Q: What does r²SCAN+rVV10 give for Be3HgS4 (P-43m)?
A: The cell volume per atom is 16.9 Å³ per atom.